DFT results

- monoclinic Pb2SiGe2 (space group Cm, No. 8): PET-OMat-S (machine-learned potential) K0 41 GPa
- Sn3PbS8 (space group R-3): PBEsol K0 44 GPa
- orthorhombic Ga3BP4 (space group Amm2, No. 38): PET-OMat-S (machine-learned potential) K0 88 GPa
- tetragonal MoNi6Zn (space group P4/mmm, No. 123): PBEsol K0 226 GPa
- orthorhombic La2AsSe (space group Pmmn, No. 59): PET-OMAD-S (machine-learned potential) K0 71 GPa
- orthorhombic Rb3CuI2 (space group Immm, No. 71): PET-MAD-S 1.6 (machine-learned potential) K0 9 GPa
- orthorhombic Hg3CdSeTe3 (space group Pmm2, No. 25): PET-MAD-S 1.6+D3(BJ) (machine-learned potential) K0 43 GPa
- tetragonal Cs2CaI2Cl2 (space group I4/mmm, No. 139): vdW-DF3-opt2 K0 15 GPa
- rhombohedral perovskite BiAlO3: PBEsol K0 141 GPa
- monoclinic NaAlSeS (space group C2, No. 5): PET-OMat-S (machine-learned potential) K0 17 GPa
- rhombohedral In4Ga3As7 (space group R3m, No. 160): PBEsol K0 60 GPa
- tetragonal MgAl2Te4 (space group I-4, No. 82): PET-OMat-S (machine-learned potential) K0 26 GPa
- orthorhombic BaSrSb2O4Cl2 (space group Amm2, No. 38): PBEsol K0 50 GPa
- trigonal Ag2HfP2 (space group P-3m1, No. 164): HSE06 K0 106 GPa
- hexagonal GdCuO2 (space group P63/mmc, No. 194): PBEsol K0 123 GPa
- AgAu5Zn4 (space group C2/m): r2SCAN K0 126 GPa
- tetragonal NiAuIn4 (space group P4/mmm, No. 123): r2SCAN K0 84 GPa
- wolframite-type GaTaO4 (space group P2/c): PET-OMat-S (machine-learned potential) K0 193 GPa
- Sr2Pb (space group Fm-3m): PBEsol K0 25 GPa
- cubic NbV3C4 (space group Pm-3m, No. 221): r2SCAN K0 312 GPa
- tetragonal Ba4AsTe2I (space group I4/mmm, No. 139): PET-OMAD-S (machine-learned potential) K0 28 GPa
- hexagonal Ag3Al5 (space group P-6m2, No. 187): PET-OMat-S (machine-learned potential) K0 83 GPa
- monoclinic Cu2HgSnSe2Te2 (space group C2, No. 5): PET-OMAD-S (machine-learned potential) K0 53 GPa
- monoclinic Co2AlNi2 (space group C2/m, No. 12): PBEsol K0 204 GPa